Calculated properties

1. UCu4Ba2Se6 in P2_1/c, monoclinic: r2SCAN occupied U 5f band centre relative to the VBM -0.69 eV, Se 4p orbital occupancy per atom 4.9, occupied Se 4p band centre relative to the VBM -3.24 eV
2. CsMgAsCl6 in P312: r²SCAN+rVV10 occupied Cl 3p band centre relative to the VBM -1.98 eV
3. KMnNpSe3 in P21/m: r²SCAN+rVV10 occupied Np 5f band centre relative to the VBM -0.87 eV, Se 4p orbital occupancy per atom 4.8, occupied Se 4p band centre relative to the VBM -3.20 eV
4. Tl6MgI2Br6 in Fm-3m: r²SCAN+rVV10 occupied Br 4p band centre relative to the VBM -1.95 eV